First-principles data

formula; case; functional; remark; energy of the transition state less that on the clean surface, both relative to the gas [eV]
H abstraction from (CH3)3CNH2* forming CH3C(CH2)(CH3)NH2* and H* on Mo(110) functionalized with 2.3 acac per nm²; 1.75 nm² cell, acac: acetylacetonate; r²SCAN+rVV10//rev-vdW-DF2; "the same calculation in rev-vdW-DF2 missed its lab check on clean surfaces' barriers; the layer has a lower arrangement that the search missed; the clean surface's cell may differ in width"; 0.55
dissociation of adsorbed N2H4 into adsorbed NH2NH and H on Rh(111) at an EtCp precoverage of 1.9 nm⁻²; 1.57 nm² cell; RPBE//rev-vdW-DF2; the clean surface's cell may differ in width; 0.24